Calculated properties

DFT-HSE06 gives Mo<sub>In</sub>–N<sub>O</sub> in bixbyite In<sub>2</sub>O<sub>3</sub> (charge +1, spin 1/2, on the In site with 6 O at a mean 2.19 Å, about C1 symmetry, nucleus: In with 6 O at 2.12 to 2.24 Å, 3.95 Å from the atom with the most spin) (remark: the isotropic part lacks core polarization) an isotropic part of the ¹¹⁵In hyperfine interaction of 52.5 MHz and a ¹¹⁵In dipolar hyperfine coupling T (A∥ = A<sub>iso</sub> + 2T) of 1.71 MHz.

DFT-HSE06 predicts that C<sub>P</sub>–Vac<sub>P</sub> in cubic InP (space group F-43m) (charge +1, spin 1/2, about Cs symmetry, nucleus: In with 4 P at 2.55 to 2.59 Å, 4.11 Å from the atom with the most spin, mean of 2 alike) (remark: this charge is never the stable one; the isotropic part lacks core polarization) has an isotropic part of the ¹¹⁵In hyperfine interaction of 57.1 MHz and a ¹¹⁵In dipolar hyperfine coupling T (A∥ = A<sub>iso</sub> + 2T) of 3.58 MHz.